ScInAl2N4 (Pmm2), Cd substituting for Al (site 1 of 2), 1 in 8
functional: PBEsol+U
remark: doubtful
net spin magnetic moment per cell: 0.019 μB
maximum local spin moment: 0.002 μB

K2FeO6I (Fm-3m), neutral iron on the iodine site, 40-atom cell
functional: r2SCAN
remark: not the ground state
mean outward relaxation of the nearest neighbours around the defect: -0.005 angstrom
largest atomic shift in the host crystal: 0.037 angstrom

β′-MoO3 (P2_1/c), iridium-for-molybdenum substitution (site 1 of 2), 1 in 8
functional: r2SCAN
remark: doubtful
substitutional energy: 6.72 eV

Ta3Nb4Co6 (10-11) (R-3m), 12.6 Å film
functional: r2SCAN
DOS near EF (about ±0.2 eV): 1.158 states/eV per atom

Ga6N3P2As (Pm), neutral phosphorus vacancy (site 1 of 2), 24-atom cell, from the pure elements
functional: PBEsol
E_f: 2.25 eV

MgBeHg4S6 (Cm)
functional: r2SCAN
polycrystalline shear wave velocity: 1.828 km/s
θD from elastic constants: 215.1 K

Cd3ZnSe2Te2 (Amm2), neutral tellurium on the zinc site, 32-atom cell
functional: r²SCAN+D3(BJ)
net spin magnetic moment per cell: 2 μB
maximum local spin moment: 0.666 μB

V2CS (R-3m), neutral C vacancy, 28-atom cell
functional: LDA
DOS near EF (about ±0.4 eV): 0.692 states/eV per atom